DFT results

Crystal  Symmetry  Case  Method  Remark  Result  measured
lithium titanium chloride Li3TiCl6  P4/nmm, tetragonal  -  DFT-r2SCAN  -  atomic volume 20 Å³/atom  -
Pu2RuAg intermetallic  P4/mmm, tetragonal  -  DFT-PBE  -  magnetic moment per atom 1.1 μ_B/atom  -
POI3  C2/m, monoclinic  -  DFT-HSE06  -  calculated smallest direct gap 2.93 eV  -
cobalt rhenium chloride CoReCl6  P-6, hexagonal  -  r2SCAN+U+rVV10  -  mass per unit volume 4.31 g cm⁻³; E_compound − E_competing phases 70 meV per atom  -
sodium indium sulfide NaInS  P4/nmm, tetragonal  -  DFT-r2SCAN  -  heat of formation -0.7 eV/atom  -
Mn2NBr  P4/mmm, tetragonal  -  r2SCAN+rVV10  -  heat of formation -0.5 eV/atom  -
scandium phosphide ScP2  Pnma, orthorhombic  -  DFT-r2SCAN  -  magnetic moment per atom 0.0 μ_B/atom  -
TaCo2Be intermetallic  Fm-3m, cubic  -  DFT-r2SCAN  -  mass per unit volume 10.83 g cm⁻³; E_compound − E_competing phases 7 meV per atom; cohesive energy 5.53 eV/atom; electronic DOS g(EF) 0.24 per eV per atom  -
sodium niobium nitride NaNbN2  P6_3/mmc, hexagonal  -  r2SCAN+rVV10  -  mass per unit volume 5.04 g cm⁻³; cohesive energy 5.40 eV/atom  -
FePO4  C222, orthorhombic  -  DFT-r2SCAN  the magnetic order is undecided  FM stabilisation energy against the most favourable competing order -29 meV per magnetic atom  -
Na2Ca4Te2Se3  P-3m1, trigonal  -  r2SCAN+rVV10  -  mass per unit volume 3.79 g cm⁻³; E_compound − E_competing phases 84 meV per atom; cohesive energy 4.05 eV/atom  -
IrGa3 intermetallic  P4_2/mnm, tetragonal  -  DFT-r2SCAN  -  mass per unit volume 9.49 g cm⁻³; E_compound − E_competing phases 31 meV per atom; cohesive energy 4.29 eV/atom  -
NaCaCrF6  P312  -  r2SCAN+U  -  atomic volume 13 Å³/atom  -
UAu2Bi7 intermetallic  C2/m, monoclinic  -  DFT-r2SCAN  -  mass per unit volume 10.60 g cm⁻³; E_compound − E_competing phases 38 meV per atom; cohesive energy 2.93 eV/atom; electronic DOS g(EF) 0.40 per eV per atom  -
barium lanthanum manganese oxide Ba2La2Mn4O11  I4/mmm, tetragonal  -  r2SCAN+U  -  magnetic moment per atom 0.0 μ_B/atom  -
bismuth cobalt iron oxide Bi2CoFeO6  I4mm, tetragonal  -  PBE+U  -  mass per unit volume 7.57 g cm⁻³  -
LiPtAl2 intermetallic  Fm-3m, cubic  compare: mixture  RPBE against the same mixture  -  RPBE reaction energy for formation from the competing phases -15 meV per atom  -
KAu3Zn2 intermetallic  P6/mmm, hexagonal  -  DFT-r2SCAN  -  mass per unit volume 10.22 g cm⁻³; cohesive energy 2.63 eV/atom; electronic DOS g(EF) 0.33 per eV per atom  -
copper zinc gallium selenide CuZn2GaSe4  I-4, tetragonal  -  DFT-HSE06  -  calculated bandgap 1.7 eV  -
FeAs2O6  P-31m  -  r2SCAN+U  -  modulus of rigidity (G) 75 GPa; elastic modulus 196 GPa  -
VGa3Al6 intermetallic  P6_3/m, hexagonal  no spin  DFT-r2SCAN  -  atomic volume 17 Å³/atom  -
BaMg(SO4)2  C2/m, monoclinic  -  DFT-PBE  -  magnetic moment per atom 0.0 μ_B/atom  -
Li5O(O2)F  P3m1  -  r2SCANh  -  magnetic moment per atom 0.0 μ_B/atom  -
Ta2ReNi2 intermetallic  I4/mmm, tetragonal  -  DFT-r2SCAN  -  bulk modulus B 262 GPa  -
tungsten chloride WCl4  P2_1/c, monoclinic  -  r2SCAN+U+rVV10  -  mass per unit volume 4.55 g cm⁻³; E_compound − E_competing phases 65 meV per atom  WCl4 (orthorhombic): density 4.624 g/cm³
LiAl(BH4)4  I-4, tetragonal  -  r2SCAN+rVV10  -  heat of formation -0.2 eV/atom  -
Li2Co2GeO5  P-1, triclinic  -  r2SCAN+U  -  largest local moment 2.59 Bohr magnetons; magnetization 0.38 T; FM stabilisation energy against the most favourable competing order -25 meV per magnetic atom  -
RuBr2Cl6  P-1  -  optB86b-vdW  -  heat of formation -0.5 eV/atom  -
NaSr4N2I3  P-6m2, hexagonal  -  DFT-HSE06  -  calculated bandgap 2.6 eV  -
RbAl2F7  P4/mmm  -  DFT-r2SCAN  -  calculated smallest direct gap 8.76 eV  -
CsHg  P-1  -  DFT-PBE  -  atomic volume 53 Å³/atom  -
ytterbium beryllium nitride YbBe2N2  Fddd, orthorhombic  -  DFT-PBE  -  magnetic moment per atom 0.0 μ_B/atom  -